First-principles data

According to PET-OMAD-S (machine-learned potential), TaNbP2 [P-6] has a ΔH_f of -0.44 eV/atom.
According to DFT-PBEsol, ordered SrSe0.25S0.75 [No. 221] has a direction-averaged hole mass m_h (harmonic mean) of 0.462 mₑ, a G_Hill of 33.08 GPa, a Young's modulus (Voigt–Reuss–Hill average) of 81.59 GPa, a stiffness matrix element C11 of 118.4 GPa and a stiffness matrix element C12 of 17.28 GPa.
According to DFT (LDA), SnSi2 [No. 156] has an atomic volume of 24.0 A^3/atom.
According to DFT-PBEsol, MnN [P63mc] (+2% biaxial strain in the (0001) plane, other dimensions held) has a net magnetization of 0.65 μ_B/atom.
At the DFT-PBE level, Cd4SiS6 [No. 9] (+5.4% shear deformation between [010] and [100]) shows a direction-averaged hole mass m_h (harmonic mean) of 0.823 mₑ.
At the DFT-PBE level, WCo2 [Fd-3m] shows a net magnetization of 0.26 μ_B/atom.
At the PBE+D3(BJ) level, Mo3WS5Se3 [No. 156] shows a D_calc of 6.619 g/cm^3, a mean nearest-neighbor separation of 2.444 angstrom, a unit-cell edge length a of 3.195 angstrom, a c-axis lattice parameter of 24.67 angstrom and an average nearest-neighbor distance at the 6-coordinate W site of 2.417 angstrom.
At the DFT (LDA) level, AlB5N6 [No. 38] (under 4.5 GPa) (remark: doubtful) shows a direction-averaged hole mass m_h (harmonic mean) of 1.152 mₑ.
According to DFT-PBEsol, ordered Nb0.5Ta0.5C [No. 166] (remark: without LO-TO splitting) has a highest optical phonon frequency at Γ of 672 cm-1.
At the r2SCAN+D3(BJ) level, H2SeO4 [No. 19] (+0.5% axial strain in the [010] direction) shows an E(ε) − E(0) of -0.050 meV per atom and a uniaxial stress (tension positive) of 0.225 GPa.
According to PBE+D3(BJ), WReS2Se2 [No. 187] ((11-20) in-plane biaxial strain of -0.8%) has a (11-20) out-of-plane strain of 0.186 %.
According to DFT-PBE, ordered KCl0.8I0.2 [No. 123] has a D_calc of 2.227 g/cm^3, a mean nearest-neighbor separation of 3.244 angstrom, a unit-cell edge length a of 9.256 angstrom, a c-axis lattice parameter of 4.041 angstrom and an average distance from the K site to the atoms in its nearest-neighbour shell of 3.343 angstrom.